Calculated properties

Formula	Case	Method	Remark	Result
substrate-free Hf0.5Zr0.5O2 film with a thickness of 6 cation layers, cut parallel to the (001) plane of the polar Pca21 crystal	Ps along c, interleaved Hf and Zr atomic layers, each surface carrying 1 H2O and the positive one donating 1 H⁺ to the negative one, counts per 26 Å² cell	HSE06 on r²SCAN+rVV10 geometries	not checked against measurements; sensitive to the arrangement of H; the k-mesh can miss a band edge	Eea relative to the bulk conduction-band edge (positively polarised face) 1.86 eV; electron affinity of the P− face measured from the bulk EC 0.74 eV
a free-standing (011) film of 4 cation layers cut from polar orthorhombic (Pca21) HfO2	polar axis c, with 1 × (OH⁻ added on the positive face and H⁺ added on the negative face) per 37 Å² cell	HSE06 on r²SCAN+rVV10 geometries	not checked against measurements; sensitive to the arrangement of H; the k-mesh can miss a band edge	Eea relative to the bulk conduction-band edge (positively polarised face) 1.99 eV; electron affinity of the P− face measured from the bulk EC 0.70 eV
substrate-free ZrO2 film with a thickness of 6 cation layers, cut parallel to the (100) plane of the polar Pca21 crystal	polar c axis, -1.5% in-plane biaxial strain, unpassivated	one-shot HSE06 on r²SCAN+rVV10 orbitals and geometries	not checked against measurements; the k-mesh can miss a band edge	electron affinity from the bulk CBM, averaged over both surfaces 3.04 eV